Simulation summary

At the r2SCAN meta-GGA level, KLaTi2O6 [I-42m] shows a density ρ of 5.157 g/cm^3, a mean distance to the closest neighbouring atom of 2.091 Å, an a-axis length of 5.499 Å, a length of lattice vector c of 7.876 Å and an average distance from Ti to its 6 nearest neighbors of 1.965 Å.
According to DFT (PBE), cubic AlB₃P₄ [P4̄3m] has a density ρ of 2.729 g/cm^3, a mean distance to the closest neighbouring atom of 2.063 Å, an a-axis length of 4.814 Å, an average distance from Al to its 4 nearest neighbors of 2.238 Å and an average distance from B to its 4 nearest neighbors of 2.038 Å.
According to r2SCAN meta-GGA, monoclinic Zn₂MgSi₂GeP₆ [Cm] has a density ρ of 3.227 g/cm^3, a mean distance to the closest neighbouring atom of 2.268 Å, an a-axis length of 6.632 Å, a b of 11.47 Å, a length of lattice vector c of 6.356 Å and a β angle of the conventional unit cell of 90.11 deg.
At the DFT (PBE) level, monoclinic Ga₂In₃N₂As₃ [Cm] shows a density ρ of 5.818 g/cm^3, a mean distance to the closest neighbouring atom of 2.238 Å, an a-axis length of 20.43 Å, a b of 3.887 Å, a length of lattice vector c of 5.491 Å and a β angle of the conventional unit cell of 105.3 deg.
At the DFT (PBEsol) level, cubic ordered Al₀.₇₅In₀.₂₅N [P4̄3m] shows a density ρ of 4.512 g/cm^3, a mean distance to the closest neighbouring atom of 1.939 Å, an a-axis length of 4.525 Å, an average distance from In to its 4 nearest neighbors of 2.110 Å and an average distance from Al to its 4 nearest neighbors of 1.914 Å.
According to DFT-LDA, cubic Lu₃LaN₄ [Pm3̄m] has a density ρ of 10.64 g/cm^3, a mean distance to the closest neighbouring atom of 2.413 Å, an a-axis length of 4.825 Å, an average distance from Lu to its 6 nearest neighbors of 2.413 Å and an average distance from La to its 6 nearest neighbors of 2.413 Å.
According to DFT (PBE), cubic Ca₆SiCO₂ [Fm3̄m] has a density ρ of 2.616 g/cm^3, a mean distance to the closest neighbouring atom of 2.506 Å, an a-axis length of 9.258 Å, an average distance from Si to its 12 nearest neighbors of 3.273 Å and an average distance from C to its 12 nearest neighbors of 3.273 Å.
According to DFT (PBE), monoclinic ordered Ga₀.₄Al₀.₆As₀.₄Sb₀.₂P₀.₄ [Cm] has a density ρ of 3.894 g/cm^3, a mean distance to the closest neighbouring atom of 2.442 Å, an a-axis length of 21.07 Å, a b of 4.060 Å, a length of lattice vector c of 5.737 Å and a β angle of the conventional unit cell of 105.7 deg.
According to DFT (PBEsol), tetragonal Sc₂O₂Se [I4/mmm] has a density ρ of 4.630 g/cm^3, a mean distance to the closest neighbouring atom of 2.267 Å and an average distance from Sc to its 4 nearest neighbors of 2.058 Å.
According to DFT-LDA, Ag6Cr2O8BrCl [P4mm] has a density ρ of 6.181 g/cm^3, a mean distance to the closest neighbouring atom of 1.997 Å, an a-axis length of 7.162 Å, a length of lattice vector c of 5.208 Å, an average distance from Cl to its 6 nearest neighbors of 2.604 Å and an average distance from Br to its 6 nearest neighbors of 2.669 Å.
At the DFT (PBE) level, monoclinic Al₁₂Sb₃PAs₈ [Cm] shows a density ρ of 3.677 g/cm^3, a mean distance to the closest neighbouring atom of 2.488 Å, an a-axis length of 13.68 Å, a b of 12.39 Å, a length of lattice vector c of 7.139 Å and a β angle of the conventional unit cell of 100.1 deg.
In the lab, CuSO4 (chalcocyanite, Pnma) shows a density of 3.902 g/cm³ (synthetic, from X-ray cell). According to DFT (PBEsol), orthorhombic CuSO₄ [Cmcm] has a density ρ of 4.032 g/cm^3, a mean distance to the closest neighbouring atom of 1.561 Å, an a-axis length of 5.215 Å, a b of 7.783 Å, a length of lattice vector c of 6.477 Å and an average distance from S to its 4 nearest neighbors of 1.488 Å.
At the r2SCAN meta-GGA level, orthorhombic ordered In₀.₅Al₀.₅Sb₀.₅As₀.₅ [Pmn2₁] shows a density ρ of 4.935 g/cm^3, a mean distance to the closest neighbouring atom of 2.569 Å, an a-axis length of 4.303 Å, a b of 8.713 Å, a length of lattice vector c of 6.075 Å and an average distance from Sb to its 4 nearest neighbors of 2.760 Å.
According to DFT (PBE), tetragonal ordered Sn₀.₈₇₅Si₀.₁₂₅ [I4̄2m] has a density ρ of 6.667 g/cm^3, a mean distance to the closest neighbouring atom of 2.893 Å, an a-axis length of 8.244 Å, a length of lattice vector c of 6.297 Å, an average distance from Sn to its 6 nearest neighbors of 3.095 Å and an average distance from Si to its 6 nearest neighbors of 2.903 Å.
At the DFT (PBEsol) level, Ca2SeS [P4/mmm] shows a density ρ of 3.338 g/cm^3, a mean distance to the closest neighbouring atom of 2.875 Å, an average distance from S to its 6 nearest neighbors of 2.875 Å and an average distance from Se to its 6 nearest neighbors of 2.875 Å.
According to DFT (PBE), orthorhombic ReK₂I₃Cl₃ [Fmm2] has a density ρ of 3.869 g/cm^3, a mean distance to the closest neighbouring atom of 2.804 Å, an a-axis length of 10.36 Å, a b of 11.22 Å, a length of lattice vector c of 11.10 Å and a mean nearest-neighbour (NN) separation for iodine of 2.753 Å.
According to r2SCAN meta-GGA, tetragonal NbZr₂VO₈ [I4̄] has a density ρ of 5.788 g/cm^3, a mean distance to the closest neighbouring atom of 1.954 Å, an a-axis length of 5.005 Å and an average distance from Zr to its 8 nearest neighbors of 2.206 Å.
In experiments on K (Im-3m), the density is 0.86 g/cm³ (bcc). According to DFT (PBE), body-centered cubic K has a density ρ of 0.882 g/cm^3.
According to DFT (PBE), monoclinic ordered Zr₀.₅Ti₀.₅S₂ [Pc] has a density ρ of 3.908 g/cm^3, a mean distance to the closest neighbouring atom of 2.456 Å, an a-axis length of 6.006 Å, a b of 6.275 Å, a length of lattice vector c of 6.030 Å and a β angle of the conventional unit cell of 91.23 deg.
According to DFT (PBE), rhombohedral Bi₃Na₄SbSe₈ [R3̄m] has a density ρ of 5.623 g/cm^3, a mean distance to the closest neighbouring atom of 2.972 Å, an a-axis length of 8.523 Å, a length of lattice vector c of 20.73 Å, an average distance from Bi to its 6 nearest neighbors of 2.975 Å and an average distance from Sb to its 6 nearest neighbors of 2.926 Å.
According to DFT (PBE), orthorhombic CrAlCdS₄ [Imma] has a density ρ of 3.846 g/cm^3, a mean distance to the closest neighbouring atom of 2.444 Å, an a-axis length of 7.278 Å, a b of 7.332 Å, a length of lattice vector c of 10.34 Å and an average distance from Cr to its 6 nearest neighbors of 2.433 Å.
At the DFT (PBEsol) level, monoclinic VTaO₅ [P2/m] shows a density ρ of 5.990 g/cm^3, a mean distance to the closest neighbouring atom of 1.819 Å, an a-axis length of 6.518 Å, a b of 3.609 Å, a length of lattice vector c of 7.469 Å and a β angle of the conventional unit cell of 100.2 deg.
At the DFT (PBE) level, rhombohedral Ca₂SiCO₆ [R32] shows a density ρ of 2.644 g/cm^3, a mean distance to the closest neighbouring atom of 1.622 Å, an a-axis length of 5.264 Å, a length of lattice vector c of 16.98 Å, an average distance from C to its 3 nearest neighbors of 1.305 Å and an average distance from Si to its 3 nearest neighbors of 1.580 Å.
At the DFT (PBEsol) level, hexagonal IrMnGe₂ [P6/mmm] shows a density ρ of 10.28 g/cm^3, a mean distance to the closest neighbouring atom of 2.503 Å, an a-axis length of 5.270 Å, a length of lattice vector c of 7.905 Å and an average distance from Ir to its 10 nearest neighbors of 2.596 Å.
According to DFT (PBE), SiGeCO6 [P2] has a density ρ of 3.080 g/cm^3, a mean distance to the closest neighbouring atom of 1.504 Å, an a-axis length of 4.858 Å, a b of 5.383 Å, a length of lattice vector c of 4.874 Å and a β angle of the conventional unit cell of 118.0 deg.
According to r2SCAN meta-GGA, monoclinic NiPt₄W₂Si₅ [Pm] has a density ρ of 12.70 g/cm^3, a mean distance to the closest neighbouring atom of 2.427 Å, an a-axis length of 5.488 Å, a b of 3.427 Å, a length of lattice vector c of 9.372 Å and a β angle of the conventional unit cell of 91.82 deg.
According to DFT (PBE), cubic ordered Al₀.₇₅Ga₀.₂₅N [P4̄3m] has a density ρ of 3.918 g/cm^3, a mean distance to the closest neighbouring atom of 1.916 Å, an average distance from Al to its 4 nearest neighbors of 1.908 Å and an average distance from Ga to its 4 nearest neighbors of 1.969 Å.
At the DFT (PBEsol) level, orthorhombic ZnMg₃SO₃ [Amm2] shows a density ρ of 3.994 g/cm^3, a mean distance to the closest neighbouring atom of 2.159 Å, an a-axis length of 3.172 Å, a b of 9.095 Å, a length of lattice vector c of 6.294 Å and an average distance from O to its 6 nearest neighbors of 2.216 Å.
According to r2SCAN meta-GGA, CsAlS2 [C2/c] has a density ρ of 2.975 g/cm^3, a mean distance to the closest neighbouring atom of 2.612 Å, an a-axis length of 7.535 Å, a b of 12.40 Å, a length of lattice vector c of 5.781 Å and a β angle of the conventional unit cell of 112.2 deg.
At the DFT (PBEsol) level, cubic ordered AlAs₀.₂₅P₀.₇₅ [P4̄3m] shows a density ρ of 2.719 g/cm^3, a mean distance to the closest neighbouring atom of 2.385 Å, an a-axis length of 5.522 Å, an average distance from P to its 4 nearest neighbors of 2.378 Å and an average distance from As to its 4 nearest neighbors of 2.433 Å.
At the PBE+D3(BJ) level, monoclinic ordered Bi₄Te₂.₅Se₀.₅ [P2/m] shows a density ρ of 8.536 g/cm^3, a mean distance to the closest neighbouring atom of 3.081 Å, an a-axis length of 7.635 Å, a b of 4.414 Å, a length of lattice vector c of 14.03 Å and a β angle of the conventional unit cell of 100.7 deg.
At the DFT (PBE) level, cubic Hf₂LaKO₆ [Fm3̄m] shows a density ρ of 7.449 g/cm^3, a mean distance to the closest neighbouring atom of 2.235 Å, an a-axis length of 8.256 Å and an average distance from Hf to its 6 nearest neighbors of 2.064 Å.